DFT results

| crystal | space group | system | functional | remark | calculated VBM–CBM gap [eV] |
|---|---|---|---|---|---|
| HgCaO2 | No. 194 | (11-20) facet, 3.6 Å film | LDA | - | 2.74 |
| Ga6Au3Sr2 | No. 189 | (10-10) facet, 6.8 Å film | HSE06 | - | 0.00 |
| PbTe2 | No. 58 | (001) facet, 9.5 Å film | SCAN | - | 0.72 |
| VTa2NbC4 | R3m | - | HISS | - | 0.00 |
| Zn2Ca3Sr | No. 99 | - | HSE06 | - | 0.00 |
| AlPt5Mg4 | No. 123 | (110) facet, 8.3 Å film | HSE06 | - | 0.00 |
| IrLu6O12 | No. 148 | - | r²SCAN+D3(BJ) | - | 0.75 |
| Hf2PdAu3 | P4mm | (110) surface, 9.9 Å film | HISS | - | 0.00 |
| PtZrGe | No. 62 | (001) facet, 15.3 Å film | HSEsol | - | 0.00 |
| AgMg2BaSi | No. 107 | (100) facet, 4.5 Å film | r²SCAN+SOC | - | 0.00 |
| InBiTe3 | No. 8 | - | SCAN+rVV10 | doubtful: the gap is so narrow that the bands may be crossed or inverted | 0.12 |
| Fe4PdNi7 | P-1 | (001) surface, 6.1 Å film | HSE06 | - | 0.00 |
| V4Ni2P3 | Amm2 | - | HSE06 | - | 0.00 |
| In3Zr5 | No. 69 | - | HSE12 | - | 0.00 |
| Pd2Nb | No. 139 | - | optB88-vdW | - | 0.00 |
| Zr2Ti3Ni2 | C2/m | (010) surface, 9.7 Å film | HSE06 | - | 0.00 |